First-principles data

formula & space group & method & ΔH$_{f}$ [eV/atom] & measured \\
\hline
chalcopyrite copper aluminum ditelluride & - & r2SCAN & -0.4 & - \\
half-Heusler MnIrSn & - & vdW-DF3-opt2 & -0.1 & - \\
LaIr3 & R-3m & r2SCAN & -0.6 & - \\
α-tin monosulfide & Pnma & r2SCANh & -0.5 & formation enthalpy = -100 kJ/mol (298 K) \\
tetragonal ScAg$_{2}$ & I4/mmm & MACE-MPA-0 (a learned potential that was trained on PBE), at its own relaxed structure and not DFT's & -0.3 & - \\
Na2Mg(CO3)2 & R-3 & BLYP & -1.9 & - \\
inverse spinel magnesium ferrite & Imma & HSE06 & -2.1 & MgFe2O4 (α, cubic, Fd-3m): formation enthalpy = -1428 kJ/mol \\
Heusler Rh$_{2}$MnGe & - & BEEF-vdW, with its ensemble's spread & -0.5 & - \\